amorphous InGaZnO4 quenched at 3 K/ps, O atom (bonded to 1 In, 1 Ga and 1 Zn; 3.14 Å from the defect) at an O vacancy (charge 0; the missing O was bonded to 3 In; nearest metals In at 1.9 Å, In at 2.0 Å, In at 2.1 Å, Zn at 2.9 Å and Ga at 3.4 Å) by r2SCAN meta-GGA (remark: not checked against measurements; a learned potential made the glass; with the core hole its sign may differ) → initial-state O 1s binding-energy shift (relative to its element's mean in the defect-free film) -0.25 eV, initial-state O 1s binding-energy shift (relative to the same atom without the defect) 0.05 eV
ScRh6P4 (P-6), r2SCAN structure by LAK + Boltzmann transport with a constant mean free path (remark: not checked against measurements) → transverse orbital magnetoresistance Δρ/ρ (averaged over three axes, with field times mean free path at 100 T nm) 1.2 %, transverse orbital magnetoresistance Δρ/ρ (averaged over three axes, with field times mean free path at 1000 T nm) 34 %, longitudinal orbital magnetoresistance Δρ/ρ (averaged over three axes, with field times mean free path at 100 T nm) 0.55 %, longitudinal orbital magnetoresistance Δρ/ρ (averaged over three axes, with field times mean free path at 1000 T nm) 14 %
palladium (Pd) (Fm-3m), interstitial H, most stable site without zero-point energy, H next to 4 Pd by r2SCAN meta-GGA (remark: run without spin, though r2SCAN would give the crystal moments) → shortest H-Pd distance 1.77 Å, distance of H from the nearest ideal Pd site 1.69 Å
gas-phase dissociative electron attachment e⁻ + Co(CO)2(NO)(CNMe) → Co(CO)2(CNMe)⁻ + NO, CNMe: methyl isocyanide by PBE0-D3(BJ)//ωB97X-D3(BJ) (remark: not checked against measurements; the double hybrid and the other functionals disagree) → thermochemical threshold energy at 0 K 0.78 eV
Ti(NH3)Cl4(ads) → TiCl4(ads) + NH3(ads) on mixed-terminated (N/Ti) TiN(100) by r2SCAN+rVV10//rev-vdW-DF2 (remark: the same calculation in rev-vdW-DF2 missed its lab check; only an estimate, as no saddle converged) → activation barrier from the adsorbed reactant 0.98 eV
gas-phase oxidative addition Ru(C2H5)Cp(CO) + SiH4 → RuH(C2H5)(SiH3)Cp(CO) by ωB97M-V//ωB97X-D3(BJ) → Eckart tunneling factor at the highest transition state (100 °C) 1, Eckart tunneling factor at the highest transition state (200 °C) 1, Eckart tunneling factor at the highest transition state (300 °C) 1, Eckart tunneling factor at the highest transition state (400 °C) 1
gas-phase dissociative ionization e⁻ + CoCp(CO) → Co(CO) + Cp⁺ + 2 e⁻ by r2SCAN-D4//ωB97X-D3(BJ) (remark: not checked against measurements) → thermochemical threshold energy at 0 K 12.06 eV
4H-carborundum, pair made of interstitial O and As substituting for Si, 4H polytype, charge +1, on the Si site with 4 C at 1.88 to 1.89 Å and the C site with 4 Si at 1.88 to 1.90 Å, atom: As with 4 C at 1.89 to 1.93 Å, part of the defect by r2SCAN meta-GGA → Bader charge of As (ground state) 1.34 e
Y3PbC (Pm-3m), r2SCAN structure by PBEsol + Boltzmann transport with a constant mean free path (remark: not checked against measurements) → transverse orbital magnetoresistance Δρ/ρ (averaged over three axes, with field times mean free path at 100 T nm) 0.50 %, transverse orbital magnetoresistance Δρ/ρ (averaged over three axes, with field times mean free path at 1000 T nm) 17 %, longitudinal orbital magnetoresistance Δρ/ρ (averaged over three axes, with field times mean free path at 100 T nm) 0.071 %, longitudinal orbital magnetoresistance Δρ/ρ (averaged over three axes, with field times mean free path at 1000 T nm) 1.4 %
an N vacancy near the interface of SiO2 on Si3N4, 4.6 Å into the amorphous Si3N4 from interface 1, at a site bonded to 3 Si by HSE06 hybrid DFT (remark: one site in one model) → net spin moment (charge state +1) 0.00 μB, shortest distance across the vacancy, Si-Si (charge state +1) 2.42 Å
neutral complex [Si(C9H6NO)(OH)3] in water, trigonal bipyramidal, singlet, ligand bound by 1 phenolic O and 1 ring N; ligand, in any protonation state: 8-hydroxyquinolinate by ωB97M-V/SMD//B3LYP-D4 with no outer waters → Wiberg bond order from Si to the ligand's phenolic O 0.59, Wiberg bond order from Si to the ligand's ring N 0.38, lowest Wiberg bond order from Si to hydroxide 0.65, highest Wiberg bond order from Si to hydroxide 0.71
c-diindium trioxide, pair made of Ga substituting for In and C substituting for O, charge +2, on the In site with 6 O at 2.13 to 2.23 Å by r2SCAN meta-GGA (remark: such values missed their lab check) → initial-state O 1s binding-energy shift from the perfect crystal (one atom 2.2 Å from the defect's centre, the 3rd highest in value of 3 sorts there) 1.49 eV, initial-state O 1s binding-energy shift from the perfect crystal (one atom 2.2 Å from the defect's centre, the 2nd highest in value of 3 sorts there) 1.56 eV, initial-state O 1s binding-energy shift from the perfect crystal (one atom 2.2 Å from the defect's centre, the highest in value of 3 sorts there) 2.73 eV, initial-state O 1s binding-energy shift from the perfect crystal (one atom 2.3 Å from the defect's centre) 2.70 eV, initial-state O 1s binding-energy shift from the perfect crystal (one atom 2.9 Å from the defect's centre) 1.03 eV, initial-state O 1s binding-energy shift from the perfect crystal (mean over 2 atoms 3.5 Å from the defect's centre) 0.78 eV
CaNiGe (P4/nmm), r2SCAN structure by r2SCAN + Boltzmann transport with a constant mean free path (remark: not checked against measurements) → transverse orbital magnetoresistance Δρ/ρ (averaged over three axes, with field times mean free path at 100 T nm) 1.2 %, transverse orbital magnetoresistance Δρ/ρ (averaged over three axes, with field times mean free path at 1000 T nm) 34 %, longitudinal orbital magnetoresistance Δρ/ρ (averaged over three axes, with field times mean free path at 100 T nm) 0.60 %, longitudinal orbital magnetoresistance Δρ/ρ (averaged over three axes, with field times mean free path at 1000 T nm) 14 %
dissociative electron capture by gaseous TaHF2 to give TaHF⁻ and atomic fluorine by PBE0-D3(BJ)//ωB97X-D3(BJ) (remark: not checked against measurements; a ground state's spin is unsure) → thermochemical threshold energy at 0 K 5.85 eV
substrate-free ZrO2 film with a thickness of 8 cation layers, cut parallel to the (011) plane of the polar Pca21 crystal, polar axis c, with 3 HF taken up on each face per 38 Å² cell by r2SCAN+rVV10 (remark: not checked against measurements) → mean bond length of F bound to 1 cation (at the polarization's negative face) 1.98 Å, mean Bader charge of F bound to 1 cation (at the polarization's negative face) -0.73 e, mean bond length of F bound to 2 cations (at the polarization's negative face) 2.11 Å, mean Bader charge of F bound to 2 cations (at the polarization's negative face) -0.79 e, mean bond length of O bound to 3 cations (at the polarization's negative face) 2.07 Å, mean Bader charge of O bound to 3 cations (at the polarization's negative face) -1.28 e
atomic Ru adsorbed on Al-terminated RuAl(100) precovered with 14.0 O per nm², 1.07 nm² cell by r2SCAN+rVV10//rev-vdW-DF2 (remark: the same calculation in rev-vdW-DF2 missed its lab check on clean surfaces; the surface itself rearranges; an adsorbed atom has sunk below the surface; an adsorbed state may be short-lived; the layer has a lower arrangement that the search missed; may include a further rebuilding of the surface) → formation energy (against Ru(s)) 1.01 eV, change in adsorption energy from the clean surface (positive if weaker) -0.82 eV